Simulation summary

InGaZnO4 in the amorphous phase, O atom (bonded to 1 In and 2 Ga; to 1 In, 2 Ga and 1 Zn without the defect; 2.49 Å from the defect) at an O vacancy (charge 0; the missing O was bonded to 2 In, 1 Ga and 1 Zn; nearest metals In at 2.0 Å, In at 2.1 Å, Ga at 2.4 Å, Zn at 2.4 Å and In at 3.2 Å) by DFT (r2SCAN) (remark: such values missed their lab check; a learned potential made the glass) => ¹⁷O quadrupolar coupling constant C_Q 4.24 MHz, quadrupole asymmetry parameter η 0.55